First-principles data

Task: estimate the r2SCAN+rVV10 result for a slab model of the orthorhombic Pca21 HfO$_2$ (011) surface (free-standing, 8 cation layers) (polar axis c, in-plane lattice relaxed, with areas as cut, with 1 × (OH⁻ added on the positive face and H⁺ added on the negative face) per 37 Å² cell) (remark: not checked against measurements; sensitive to the arrangement of H).
Answer: vacuum level on the side the polarization points toward minus that on the opposite side 1.02 eV

Task: estimate the PBEsol on r2SCAN+rVV10 geometries result for a slab model of the orthorhombic Pca21 ZrO$_2$ (111) surface (free-standing, 8 cation layers) (polar c axis, coverage of 4 H$_2$O per 46 Å² on each face) (remark: not checked against measurements; some molecules are loosely bound and turn easily; sensitive to the arrangement of H).
Answer: vacuum level on the side the polarization points toward minus that on the opposite side -3.93 eV